DFT results

Task: estimate the LDA result for Mg2Ge in No. 225 (using the Mg2Sn cell parameters).
Answer: Poisson's ratio ν_H in the Hill approximation 0.081, aggregate compressional wave velocity V_P 5.116 km s⁻¹, transverse elastic wave velocity in the polycrystal 3.454 km s⁻¹ and Debye characteristic temperature from elastic data 384.1 K
In experiments on unstrained Mg2Ge (Fm-3m), the Debye temperature is 363 K.

Task: estimate the PBE result for Ni2AlSb in No. 31.
Answer: mean density of states in a window of roughly ±0.2 eV centred on E_F 0.366 states/eV per atom

Q: What does PBE give for W2TeO9 in No. 8?
A: The enthalpy of formation is -1.67 eV per atom.

Task: estimate the PET-OMat-S (machine-learned potential) result for IrPt7 in No. 65 ((001) biaxial strain, ε = -1.5%).
Answer: elastic strain energy 4.511 meV atom⁻¹ and avg. in-plane stress (+ = tension) -3.207 GPa